When a Ga atom (neighbours O at 1.88, 1.88, 1.92, 1.93 and 2.14 Å; nearest metal Ga at 2.85 Å; 4.86 Å from the defect) at an O vacancy (charge +1; the missing O was bonded to 3 Ga; nearest metals Ga at 1.6 Å, Ga at 2.3 Å, Ga at 2.5 Å, Ga at 2.9 Å and Ga at 3.3 Å) in amorphous Ga-Zn-O with Ga:Zn = 5:1 is calculated with r2SCAN (remark: not checked against measurements; a learned potential made the glass; it may ionize in a larger cell; this method's Ga and In couplings were 30 to 70% too small in two measured radicals; the isotropic part lacks core polarization; this form is never the stable one in HSE06), the isotropic hyperfine parameter for ⁶⁹Ga is 77.9 MHz, the ⁶⁹Ga principal HFCC (smallest in magnitude) is 76.5 MHz, the gallium-69 principal hyperfine parameter A of intermediate magnitude is 76.7 MHz and the principal value of A(⁶⁹Ga) with the largest magnitude is 80.4 MHz.

We ran r2SCAN + SOC + Boltzmann transport with a constant mean free path on CaRhIn₄ (space group Pmma, #51) (r2SCAN structure, axes b < c < a) (remark: the same calculation in r2SCAN missed its lab check) and found that its Hall carrier density at 295 K from the absolute value of the average Hall coefficient is 0.893 ×10²² cm⁻³ and its carrier Hall mobility normalised to a mean free path of 1 nm at 295 K is 2.33 cm² V⁻¹ s⁻¹.